First-principles data

Formula  Symmetry  Theory  Result
CuNiO2  P63/mmc  r2SCAN+U  states at the Fermi level per eV per atom of its element (Cu 3d) 0.27; states at the Fermi level per eV per atom of its element (Ni 3d) 0.35; states at the Fermi level per eV per atom of its element (O 2p) 0.41
Fr2NaCdF6  Fm-3m  r²SCAN  states at the Fermi level per eV per atom of its element (Cd 4d) 1.12; states at the Fermi level per eV per atom of its element (F 2p) 0.91
FeNiIr  Imm2  r²SCAN  states at the Fermi level per eV per atom of its element (Fe 3d) 0.54; states at the Fermi level per eV per atom of its element (Ni 3d) 1.10; states at the Fermi level per eV per atom of its element (Ir 5d) 0.91
Y3IrPt2Sn3  P-62m  r²SCAN  states at the Fermi level per eV per atom of its element (Y 4d) 0.47; states at the Fermi level per eV per atom of its element (Ir 5d) 0.23; states at the Fermi level per eV per atom of its element (Pt 5d) 0.16; states at the Fermi level per eV per atom of its element (Sn 5s) 0.010; states at the Fermi level per eV per atom of its element (Sn 5p) 0.32
Mg2Pd3Hg  Cmmm  r²SCAN  states at the Fermi level per eV per atom of its element (Pd 4d) 0.10; states at the Fermi level per eV per atom of its element (Hg 5d) 0.019
Pd7Pt2Bi2  Imm2  r²SCAN  states at the Fermi level per eV per atom of its element (Pd 4d) 0.57; states at the Fermi level per eV per atom of its element (Pt 5d) 1.09; states at the Fermi level per eV per atom of its element (Bi 6s) 0.16; states at the Fermi level per eV per atom of its element (Bi 6p) 0.36
La6Fe13Sn  I4/mcm  r²SCAN  states at the Fermi level per eV per atom of its element (La 5d) 0.83; states at the Fermi level per eV per atom of its element (La 4f) 0.090; states at the Fermi level per eV per atom of its element (Fe 3d) 0.53; states at the Fermi level per eV per atom of its element (Sn 5s) 0.036; states at the Fermi level per eV per atom of its element (Sn 5p) 0.29
MoCr2PtN  P4/mmm  r²SCAN  states at the Fermi level per eV per atom of its element (Mo 4d) 1.24; states at the Fermi level per eV per atom of its element (Cr 3d) 0.54; states at the Fermi level per eV per atom of its element (Pt 5d) 0.36; states at the Fermi level per eV per atom of its element (N 2p) 0.11
Ti5NbCo4  P4/mmm  r²SCAN  states at the Fermi level per eV per atom of its element (Ti 3d) 0.82; states at the Fermi level per eV per atom of its element (Nb 4d) 0.62; states at the Fermi level per eV per atom of its element (Co 3d) 0.21
YTaSn  P4/nmm  r²SCAN  states at the Fermi level per eV per atom of its element (Y 4d) 0.47; states at the Fermi level per eV per atom of its element (Ta 5d) 0.54; states at the Fermi level per eV per atom of its element (Sn 5s) 0.004; states at the Fermi level per eV per atom of its element (Sn 5p) 0.078
delta-AuSn  P63/mmc  r²SCAN  states at the Fermi level per eV per atom of its element (Au 5d) 0.084; states at the Fermi level per eV per atom of its element (Sn 5s) 0.088; states at the Fermi level per eV per atom of its element (Sn 5p) 0.40
HoTiSi  P4/nmm  r²SCAN  states at the Fermi level per eV per atom of its element (Ho 5d) 0.54; states at the Fermi level per eV per atom of its element (Ti 3d) 0.49; states at the Fermi level per eV per atom of its element (Si 3p) 0.10